First-principles data

crystal & space group & case & theory & remark & formation energy [eV] \\
\hline
HfZr5N3 & Cmmm & neutral Zr vacancy (site 2 of 4), 36-atom cell, from the pure elements & HSE06 & doubtful: it includes the strain energy of another functional's geometry & 4.42 \\